Calculated properties

gallium mononitride, Au-on-Ga substitution (AuGa), +1 charge state, S = 3/2, near-C3v symmetry | DFT-HSE06 | net spin on all the Au atoms: 0.80 electrons | net spin on all the Ga atoms: 0.02 electrons | net spin on all the N atoms: 2.18 electrons
elemental silicon, pair made of substitutional Au and substitutional Bi (AuSi–BiSi), q = -1, S = 1/2, approximately C1 symmetry | PBEsol on HSE06 geometries | net spin on all the Au atoms: 0.14 electrons | net spin on all the Bi atoms: 0.01 electrons | net spin on all the Si atoms: 0.85 electrons
antiferrodistortive strontium titanium trioxide, Au-on-Ti substitution (AuTi), q = 0, S = 1/2, approximately C1 symmetry | DFT-HSE06 (remark: this charge is never the stable one; some of the distortion may be the host's own) | net spin on all the Au atoms: 0.43 electrons | net spin on all the O atoms: 0.50 electrons | net spin on all the Sr atoms: -0.01 electrons | net spin on all the Ti atoms: 0.08 electrons